Calculated properties

When the reaction Si-N + H2O → Si-OH + H-N of one molecule with one Si-N bond in amorphous SiBCN with 8% H (modelled as Si28B24N54C8H10) (at one 1.74 Å bond picked as typical, with the attacked Si bonded to 4 N, and the leaving N to 1 B and 2 Si at angles of 116° and 121° to the bond) is calculated with r2SCAN+rVV10 (remark: the glass is a bond-switching model; other bonds change too; this glass's gap and easiest reactions may be those of defects), the zero-point correction to the energy of the molecule beside the bond before it reacts (relative to the free gas and the empty glass) is 0.12 eV.

When the reaction Si-O + HCl → Si-Cl + H-O of one molecule with one Si-O bond in OSG network (SiCOH) of composition Si₂₂C₂₂O₃₃H₆₆ with as many CH3 groups as silicon atoms (one bond chosen as representative, 1.61 Å long, coordination 3 O + 1 C at the attacked Si and 2 Si at the leaving O, angle at that O 149°) is calculated with r2SCAN+rVV10 (remark: the glass is a bond-switching model), the zero-point correction to the energy of the molecule beside the bond before it reacts (relative to the free gas and the empty glass) is 0.05 eV and the zero-point correction to the reaction energy (from the free gas and the empty glass) is 0.14 eV.